formula & space group & theory & remark & mixing energy relative to BaZrO$_{3}$ and MgZrO$_{3}$ in the I4/mcm structure [meV per atom] \\
\hline
BaMgZr$_{2}$O$_{6}$ & I$\bar{4}$2m, tetragonal & DFT (PBEsol) & doubtful: the cell and its end members may not have kept one structure & -16.25 \\